According to TM, ordered Mg2Sn0.5Ge0.5O4 in F-43m has a directionally averaged hole effective mass (harmonic mean) of 0.843 m_0.